DFT results

Compound	Symmetry	Method	Remark	Mixing energy relative to Ti₃Ta₃Ge₄ and Ti₃Nb₃Ge₄ in the Amm2 structure [meV/atom]
Ti₃TaNb₂Ge₄	Amm2, #38	OFR2	doubtful: it includes the strain energy of another functional's geometry	7.200